First-principles data

magnesium monoxide (Fm-3m, No. 225), complex of a titanium substitutional on magnesium and a hydrogen interstitial defect, charge 0, spin 1/2, about Cs symmetry, nucleus: Mg with 1 H at 1.84 Å and 6 O at 2.09 to 2.26 Å, 2.87 Å from the atom with the most spin, mean of 2 alike by HSE06 (remark: the isotropic part lacks core polarization) -> principal ²⁵Mg hyperfine value (smallest in size) 0.15 MHz, principal ²⁵Mg hyperfine value (middle in size) 0.83 MHz, principal ²⁵Mg hyperfine value (largest in size) 0.90 MHz